First-principles data

Formula; Case; Theory; Remark; Result
amorphous In-Ga-Zn oxide (In:Ga:Zn = 2:1:1); O atom (bonded to 1 In and 2 Ga at 1.86 to 2.19 Å) (the higher in coupling of 2 such), defect-free, quenched sample 6; r2SCAN with semicore states; "such values missed their lab check; a learned potential made the glass"; C_Q(¹⁷O) 5.70 MHz
W(110)/a-HfO2/W(110) stack; interface 1; r2SCAN meta-GGA; "one small model of the interface; the same calculation in HSE06 failed its lab check"; E_CBM(oxide) − E_F 1.22 eV
scission of CH3I* into CH3* and I* on the (011) face of PtSi terminated by Si (axes b < a < c); -; RPBE//rev-vdW-DF2; -; "reaction barrier measured from the adsorbed reactant 0.56 eV; transition-state energy referenced to the vapour-phase reactant 0.58 eV"
bare molybdenum(110); butylphosphonic acid adsorbed, 1.12 nm² cell; r2SCAN+rVV10; -; "Δμ per cell on adsorption (positive for positive end outward) 0.64 e Å; change in work function upon adsorption -1.06 eV; zero-point energy (ZPE) contribution to the adsorption energy -0.05 eV; adsorption entropy ΔS_ads at 250 °C and 1 bar, harmonic approximation -209 J/(mol K)"
the gas-phase ion-pair formation e⁻ + W(CO)2(N2) → W(CO)(N2)⁻ + CO⁺ + e⁻; -; r2SCAN-D4//ωB97X-D3(BJ); not checked against measurements; reaction threshold energy from thermochemistry at 0 K 15.11 eV
Pca2_1 Hf0.5Zr0.5O2 (001) slab in vacuum (6 cation layers); polar axis c, Hf and Zr in alternate planes, 1×2 cell, with 1 × (O²⁻ added on the positive face and O²⁻ taken off on the negative face) per 53 Å² cell; HSE06 on r2SCAN+rVV10 geometries; "not checked against measurements; it may have no barrier to the lower form; only metastable; the k-mesh can miss a band edge"; "IE (positive polar face) 8.17 eV; ionization energy of the negative polar surface 8.78 eV; electron affinity χ of the positively poled surface 3.21 eV; electron affinity E_vac − E_C on the side with negative bound polarization charge 3.83 eV; calculated band gap E_g (counting any surface states) 4.96 eV"
a-InGaZnO4 (low density, 4.75 g/cc); "O atom (neighbours In at 2.10 Å (which has 5 O), In at 2.11 Å (5 O), In at 2.14 Å (4 O); 2.19 Å from the defect) at an O vacancy holding one H (charge -1; as H on metal; the missing O was bonded to 3 In; nearest metals In at 2.0 Å, In at 2.2 Å, In at 2.3 Å, Ga at 3.2 Å and Zn at 3.6 Å)"; r2SCAN meta-GGA; "not checked against measurements; a learned potential made the glass; it may ionize in a larger cell; metals trap two of the electrons, and in HSE06 such forms are almost never as stable as charge +1; without the cell's charged background, about 0.2 eV higher per unit of positive charge; with the core hole its sign may differ"; "initial-state contribution to the O 1s binding energy shift from the average over O atoms in the defect-free film -0.71 eV; initial-state O 1s core-level shift (CLS) from the same atom's binding energy in the pristine structure -0.44 eV"
bare copper(111); "reaction [C4H10O3P]* + Ru(tmm)(CO)3 → [C4H10O3P]Ru(tmm)(CO)2* + CO (Ru(tmm)(CO)3 = tricarbonyl(trimethylenemethane)ruthenium) at a full inhibitor layer of butylphosphonic acid (bound by BuPO3H2 → PC4H10O3* + ½ H2; 5.4 per nm²), 1.48 nm² cell"; rev-vdW-DF2//r2SCAN+rVV10; "not checked against measurements; from a constrained structure, not a true saddle"; "energy of the transition state with respect to the separated reactants 5.46 eV; energy barrier with respect to the adsorbed state 5.77 eV"